DFT results

Within LAK on r2SCAN geometries, a Zn atom (neighbours O at 1.78, 1.81 and 2.46 Å; nearest metal Zn at 2.83 Å; 2.32 Å from the defect) at an O vacancy (charge +1; the missing O was bonded to 1 Ga and 2 Zn; nearest metals Ga at 1.7 Å, Zn at 1.9 Å, Zn at 2.3 Å, Zn at 3.3 Å and Zn at 3.6 Å) in amorphous Ga-Zn oxide (Ga:Zn = 1:5) (remark: a learned potential made the glass; the structure isn't a minimum in HSE06; this form is never the stable one in HSE06) is found to have a s-projected atomic spin population (PAW sphere) of -0.005 electrons, a n_p↑ − n_p↓ within the atomic PAW sphere of 0.001 electrons and a net spin of d character in the atom's projector augmented-wave sphere of 0.013 electrons.

Within r2SCAN+rVV10, a surface Co atom (bonded to 9 Co, and to Cl and Mo of the adsorbate; 0.2 Å above the adsorbate-free surface's top heavy atom) beside reacted MoOCl4 (split into Cl2MoO (on Co) and 2 × Cl (on Co)) on adsorbate-free Co (0001) facet (adsorbed at a surface density of 1.19 × 10¹⁴ per cm²) (remark: other products may be lower) is found to have a shortest Co-Co bond distance of 2.46 angstrom, an upper end of the Co–Co bond-length range of 2.54 angstrom, a d(Co–Cl_ads) of 2.38 angstrom and a d(Co–Mo_ads) of 2.74 angstrom.